First-principles data

MnAlO3 (P-1), temperature: 300 K by r2SCAN+U -> 50% thermal conductivity accumulation frequency at 100 nm grain size 146 cm⁻¹, 90% thermal conductivity accumulation frequency at 100 nm grain size 385 cm⁻¹
CaYbInS4 (Pnma), at 300 K by r2SCAN+rVV10 -> 50% thermal conductivity accumulation frequency at 100 nm grain size 41 cm⁻¹, 90% thermal conductivity accumulation frequency at 100 nm grain size 135 cm⁻¹
Na4Cd2Si3O10 (C2/c), temperature: 600 K by DFT (r2SCAN) -> 50% thermal conductivity accumulation frequency at 100 nm grain size 56 cm⁻¹, 90% thermal conductivity accumulation frequency at 100 nm grain size 237 cm⁻¹
Sm2O2S (samarium oxysulfide) (P-3m1), temperature: 600 K by DFT (r2SCAN) -> 50% thermal conductivity accumulation frequency at 100 nm grain size 84 cm⁻¹, 90% thermal conductivity accumulation frequency at 100 nm grain size 176 cm⁻¹